Computed values

With MS-B86bl, we obtain for V3Cr3Ge2 [R32] a formation energy of -0.3 eV per atom. With HSE06 hybrid DFT, we obtain for Lu2 N2 P1 [I4/mmm, No. 139] a formation energy of -0.6 eV per atom.